DFT results

## ordered Sn0.25Si0.25Ge0.5 (space group No. 166), (0001) biaxial strain, ε = +1.5%
TPSS results
density of states within about 0.2 eV of the Fermi level: 0.162 states/eV per atom

## WTaS2Se2 (space group P-6m2)
PBE+D3(BJ) results
density of states within about 0.2 eV of the Fermi level: 0.450 states/eV per atom

## B2 NbRu (space group Pm-3m)
MS2 results
density of states within about 0.2 eV of the Fermi level: 1.459 states/eV per atom
mean Fermi velocity: 3.257 10⁵ m/s

## carborundum (SiC) (space group No. 8), uniaxial [010] strain of -0.8%
GGA-PBE results
density of states within about 0.2 eV of the Fermi level: 0.205 states/eV per atom
energy relative to the unstrained cell: 0.564 meV/atom
uniaxial stress, positive in tension: -2.078 GPa